Computed values

| compound | system | functional | remark | BE(C 1s) relative to E<sub>vac</sub> of the surface prior to adsorption (single-line experimental calibration) [eV] |
|---|---|---|---|---|
| hydroxylated monoclinic HfO<sub>2</sub> (-111) facet with 2.3 terminal OH and 2.3 μ-OH groups per nm² | C atom (bonded to 3 H and C; one of 2 alike) of intact adsorbed SiH3(NEt2), adsorbed at an areal density of 0.76/nm² | PBEsol ΔSCF on r2SCAN+rVV10 geometries | its lab check passed, but had no case like this | 289.52 |
| α-cristobalite SiO<sub>2</sub>(101) bearing 4.9 Si-H bonds per nm² | C atom (in C2H5O2; bonded to 3 H and C) of reacted acetic acid (turned into C2H5O2 (with H from the slab, on Si)), adsorbed at an areal density of 0.61/nm² | PBEsol ΔSCF on r2SCAN+rVV10 geometries | its lab check passed, but had no case like this; other products may be lower | 290.48 |